- CuBa<sub>2</sub>Cl<sub>4</sub>I<sub>2</sub> (I4/mmm): SCAN largest atomic spin magnetic moment 0.570 μB
- ordered Ge<sub>0.25</sub>Si<sub>0.75</sub> (R3m), +3% biaxial strain in the (0001) plane: GFN1-xTB (tight binding) volume per atom 23.5 Å³/atom
- Os<sub>2</sub>Zr (P6<sub>3</sub>/mmc): r²SCAN N(E) within ~0.4 eV of E<sub>F</sub> 0.854 states/eV per atom
- Mg2GeZnS4 (P4mm): PBE volume per atom 18.2 Å³/atom
- Zn<sub>5</sub>Mg<sub>2</sub>O<sub>7</sub> (Cm): rigid-ion Morse (force field) volume per atom 11.8 Å³/atom
- ordered Hg<sub>0.125</sub>Mg<sub>0.875</sub>Te (Pm): r²SCAN hole conductivity effective mass (directional harmonic mean) 0.440 mₑ
- ordered Cd<sub>0.5</sub>Zn<sub>0.5</sub>Te (P3m1): PBEsol minimum optical phonon frequency ω<sub>min</sub> at the Γ point (imaginary modes negative) 30.76 1/cm
- alpha-quartz SiO<sub>2</sub>: HSE06+D3(BJ) calculated E<sub>g</sub> 7.69 eV; vs lab value: band gap 8.9 eV (hexagonal, direct)
- MoV<sub>3</sub>O<sub>6</sub> (R3), +2.4% uniaxial strain along [0001]: PBE (remark: doubtful) volume per atom 10.1 Å³/atom
- ordered CoGe<sub>0.5</sub>Si<sub>0.5</sub> (P4/mmm), at 8 GPa: PBE N(E) within ~0.2 eV of E<sub>F</sub> 0.544 states/eV per atom, Fermi-surface average of v<sub>F</sub> 3.662 10⁵ m/s, spin polarisation in the vicinity of the Fermi level -2.73 %, largest atomic spin magnetic moment 0.450 μB
- LiPSe<sub>2</sub> (C2/m): PBE (remark: without LO-TO splitting) ω<sub>max</sub>(Γ) 384 1/cm
- LiAuBrI (P3m1): PET-MAD-S 1.6+D3(BJ) (machine-learned potential) (remark: without LO-TO splitting) ω<sub>max</sub>(Γ) 314 1/cm
- AlNi<sub>2</sub>As (Pmn2<sub>1</sub>), -0.8% biaxial strain in the (001) plane: PBE lattice parameter along the a axis 3.483 Å, unit-cell edge length b 5.350 Å, c lattice constant 5.785 Å, theoretical density 6.756 g/cm³, average distance from each atom to its closest neighbor 2.363 Å, shortest Al–X distance (X in the first shell) 2.386 Å
- Ni<sub>2</sub>Te<sub>2</sub>O<sub>9</sub> (Fdd2): PBE+U volume per atom 12.8 Å³/atom
- GaSe, isolated sheet: WC hole conductivity effective mass (directional harmonic mean) 2.975 mₑ
- PtSeTe (P3m1): PBE N(E) within ~0.2 eV of E<sub>F</sub> 0.328 states/eV per atom, Fermi-surface average of v<sub>F</sub> 5.046 10⁵ m/s
- WPBr (P-6m2): PBE+D3(BJ) formation energy 0.12 eV atom⁻¹
- Li2SnN2 (P-3m1), +1% uniaxial strain along [0001]: PBEsol lattice parameter along the a axis 3.253 Å, c lattice constant 5.495 Å, theoretical density 5.296 g/cm³, average distance from each atom to its closest neighbor 2.094 Å, shortest N–X distance (X in the first shell) 2.055 Å, longest N bond length in the first coordination shell 2.250 Å
- SnAl<sub>2</sub>SrO<sub>6</sub> (R32): LDA (remark: doubtful: it includes the strain energy of another functional's geometry) formation energy -3.03 eV atom⁻¹
- AgH<sub>4</sub>GaO<sub>4</sub> (P2/m): HSE06@PBE calculated E<sub>g</sub> 2.65 eV
- Pt<sub>2</sub>Co<sub>3</sub>Mn<sub>3</sub> (P4mm), +1.2% uniaxial strain along [110]: PBE (remark: not the ground state) mean transverse strain ε<sub>trans</sub> -0.374 %
- ZrHfN (Cmmm): PBEsol density of states at the Fermi energy 0.472 states/eV per atom
- ordered ScGe<sub>0.5</sub>Si<sub>0.5</sub> (Amm2), +1% biaxial strain in the (001) plane, other dimensions held: PBE N(E) within ~0.2 eV of E<sub>F</sub> 0.515 states/eV per atom, Fermi-surface average of v<sub>F</sub> 4.358 10⁵ m/s, E(ε) − E(0) 2.882 meV/atom, average in-plane normal stress (+ tensile, − compressive) 2.387 GPa
- Na<sub>2</sub>Ba<sub>2</sub>CS (P-6m2): r²SCAN formation energy -0.29 eV atom⁻¹